Crystal & Symmetry & Case & Method & Vacuum work function [eV] \\
\hline
monoclinic Li2Nd3In4(001) surface & C2/m, monoclinic & - & r2SCAN & 3.71 \\
tetragonal CoBe3(101) surface & I4/mmm, tetragonal & - & r2SCAN & 4.18 \\
tetragonal Ti5CuSb2(001) surface & I4/mcm, tetragonal & - & r2SCAN & 3.53 \\
orthorhombic Ho3AlC3(102) surface & Pmma, orthorhombic & - & r2SCAN & 2.79 \\
cubic Sc2RuAu(311) surface & Fm-3m, cubic & - & r2SCAN & 3.44 \\
monoclinic V8MoCr2(40-3) surface & C2/m, monoclinic & - & r2SCAN & 4.70 \\
Co2ZnGe & Fm-3m & (331) surface & r2SCAN & 4.49 \\
Sc2FeRh5B2 & P4/mbm & (110) surface & r2SCAN & 4.05 \\
tetragonal MnFeAl(103) surface & P4/nmm, tetragonal & - & r2SCAN & 4.64 \\
tetragonal Zr4MnCu(100) surface & P4/mcc, tetragonal & - & r2SCAN & 3.65 \\
hexagonal Mn3N(10-10) surface & P6_322, hexagonal & - & r2SCAN & 3.40 \\
tetragonal YPd15Sn4(113) surface & P4/mmm, tetragonal & - & r2SCAN & 4.47 \\